First-principles data

crystal, symmetry, case, method, remark, result
(001) tetragonal LaIr4B4 surface, P4_2/n, 5.9 Å thick, PBEsol, -, N(E) within ~0.2 eV of E_F 0.464 states/eV per atom
hexagonal Mg9Si5, P6_3/m, "Au_Mg (4-fold site), substitution level 1/18", HSE12, -, N(E) within ~0.4 eV of E_F 0.178 states/eV per atom
tetragonal Cu2InMnSe4, I-42m, "Ti_Mn, substitution level 1/4", LDA, doubtful: it includes the strain energy of another functional's geometry, energy of substitution -2.12 eV
tetragonal Ba4PBiO, I4mm, "neutral Bi_P, vs. pure elements, 35 atoms/cell", r²SCAN+rVV10, -, energy of formation 0.03 eV
orthorhombic ordered BaSe0.75Te0.25, Pmmm, -, r2SCAN, -, theoretical VBM–CBM gap 2.18 eV
(100) tetragonal Ir3Ni surface, I4/mmm, 5.6 Å thick, LDA, -, N(E) within ~0.2 eV of E_F 1.486 states/eV per atom
tetragonal Fe2Ge3, P-4c2, "neutral Va_Ge (5-fold site), 40-atom supercell, Ge-rich conditions", r2SCAN, "doubtful: the cells may be in different spin or electronic states, so their differences needn't come from the stated change", energy of formation 0.13 eV
(11-20) trigonal ordered Cd0.75Zn0.25S0.5Te0.5 surface, P3m1, 6.4 Å thick, r2SCAN, -, EA 3.69 eV
(11-20) trigonal PbGeTeO6 surface, P312, 7.7 Å thick, LDA, -, ionisation energy 7.19 eV
tetragonal Cr8BC3, P422, -, SevenNet-l3i5 (machine-learned potential), -, compression modulus 297 GPa
triclinic ordered PbSn2S0.5Se2.5, P1, "I_Se (site 3 of 5), substitution level 1/10", LDA, -, theoretical E_LUMO − E_HOMO 0.000 eV
GeS2, P42/nmc, "Bi substituting for S, 1 in 16", r²SCAN+D3(BJ), -, energy of substitution 1.64 eV
(10-10) trigonal Pb5SnS4Se2 surface, P-3m1, 3.6 Å thick, MS2, doubtful: it includes the strain energy of another functional's geometry, surface formation energy 0.52 J m-2
monoclinic Y4SbAsSe2, P2/m, "Ge_Sb, substitution level 1/4", r²SCAN+SOC, -, N(E) within ~0.4 eV of E_F 0.325 states/eV per atom
tetragonal ordered NiGa0.8Al0.2, P4/mmm, -, r2SCAN, -, N(E) within ~0.2 eV of E_F 0.391 states/eV per atom
monoclinic ordered AlSCl0.5Br0.5, Cm, "neutral Va_Br, vs. pure elements, 36 atoms/cell", PBEsol+D3, doubtful: it includes the strain energy of another functional's geometry, energy of formation 3.33 eV